Simulation summary

formula; space group; functional; net moment [μB/atom]
HgCr2F6; Fd-3m; r²SCAN+U; 0.0
Ba3Hf2GeO9; P-3m1, trigonal; r2SCAN meta-GGA; 0.0
Tl2PbMgTe4; I-42m, tetragonal; HSE06 hybrid DFT; 0.0
LiBeN; I4/mcm, tetragonal; r2SCAN meta-GGA; 0.0